YZr3N4 (P63/mmc) / r2SCAN+SOC / mean density of states in a window of roughly ±0.4 eV centred on E_F: 0.295 states/eV per atom
La₈P₄Se₂S (C2/m), -2.4% strain along [010], no Poisson relaxation / PBEsol / mean density of states in a window of roughly ±0.4 eV centred on E_F: 0.578 states/eV per atom / E_strained − E_unstrained: 9.045 meV atom⁻¹ / uniaxial tensile stress (negative in compression): -4.520 GPa
EuNi₄Sb₂ (I4/mcm) / PBEsol / mean density of states in a window of roughly ±0.4 eV centred on E_F: 1.590 states/eV per atom / spin polarization near E_F: 60.36 % / Voigt–Reuss–Hill shear modulus: 36.58 GPa / aggregate Young's modulus Y (VRH): 100.4 GPa / largest on-site spin moment: 6.734 μB / total-energy difference E − E_R3̄m: -28.16 meV atom⁻¹
T′-type La₃Ni₂O₆ / HSEsol / mean density of states in a window of roughly ±0.4 eV centred on E_F: 0.157 states/eV per atom